First-principles data

At the r²SCAN level, Pt$_6$Zn$_5$Si (Immm) shows a zz component of the Si electric-field-gradient tensor in its principal axis system of -0.61 ×10²¹ V/m² and an EFG asymmetry parameter η at the Si site of 0.83.

According to r2SCAN+rVV10, MnSnS$_3$ (Pnma) has a Mn–S nearest-neighbor distance of 2.34 angstrom and a Sn–S nearest-neighbor distance of 2.58 angstrom.

At the r2SCAN+rVV10 level, Ca$_2$ZnBiAs (P2$_1$/m) shows a m$_e$* along b of 0.44 m0, a conduction-band effective mass 6° off the bc-plane normal of 0.66 m0 and an electron effective mass m$_e$* at 6° from c of 1.3 m0.

According to r²SCAN, Mg2Pd3Sb2 (R3m) has a reflection dip wavelength λ$_{dip}$ of 630 nm and a reflectance at the dip minimum of 25 %.

At the r²SCAN level, NpPtPH (P3m1) shows a CIELAB lightness of 68, a CIELAB a* (+ red, − green) of 4, a yellowness (b*) of -1 and a C* (CIELAB color) of 4.

At the r²SCAN level, Mg$_5$Pd$_2$Ag (Pbam) shows an interband ε$_2$ at 0.5 eV of 120, an interband ε$_2$ at 0.75 eV of 42, an interband ε$_2$ at 1 eV of 18, an interband ε$_2$ at 1.25 eV of 11, an interband ε$_2$ at 1.5 eV of 12 and an interband ε$_2$ at 2 eV of 13.

At the r²SCAN level, YPd$_9$Ag$_2$ (P4/mmm) shows a reflectance at a wavelength of 450 nm of 53 %, a reflectance at a wavelength of 550 nm of 56 %, a reflectance at a wavelength of 633 nm of 62 % and a reflectance at a wavelength of 650 nm of 63 %.

At the r²SCAN level, CeMoN$_3$ (Pnma) shows a Mo–N nearest-neighbor distance of 2.01 angstrom and a Ce–N nearest-neighbor distance of 2.37 angstrom.